We ran DFT (r2SCAN) on orthorhombic YCuZn2 (Cmcm) and found that its DOS at the Fermi level is 0.48 per eV per atom.

We ran r2SCAN+rVV10 on monoclinic Y3Te2S (C2/m) and found that its DOS at the Fermi level is 0.36 per eV per atom.

We ran DFT (r2SCAN) on tetragonal Y2NbPt3Si4 (P-4m2) and found that its DOS at the Fermi level is 0.33 per eV per atom.

When monoclinic Y2Ta4Ga3N3 (C2/c) is calculated with DFT (r2SCAN), the DOS at the Fermi level is 0.32 per eV per atom.

When hexagonal V3GeC2 (P63/mmc) is calculated with DFT (r2SCAN), the DOS at the Fermi level is 0.70 per eV per atom.

When tetragonal VCo3In2 (P4/mmm) is calculated with DFT (r2SCAN), the DOS at the Fermi level is 0.56 per eV per atom.

We ran DFT (r2SCAN) on monoclinic Sm3Pt7Sb4 (C2/m) and found that its DOS at the Fermi level is 0.44 per eV per atom.

When ZnAlCr4S8 (F-43m) is calculated with DFT (r2SCAN), the DOS at the Fermi level is 0.31 per eV per atom.

We ran r2SCAN+rVV10 on rhombohedral Y8Sn3BiTe4 (R-3m) and found that its DOS at the Fermi level is 0.18 per eV per atom.

When trigonal SbSe (P-3m1) is calculated with r2SCAN+rVV10, the DOS at the Fermi level is 0.032 per eV per atom.

We ran DFT (r2SCAN) on Y2AuZn (P4/mmm) and found that its DOS at the Fermi level is 0.53 per eV per atom.

When tetragonal Sc14HfIn (P4/mmm) is calculated with DFT (r2SCAN), the DOS at the Fermi level is 1.26 per eV per atom.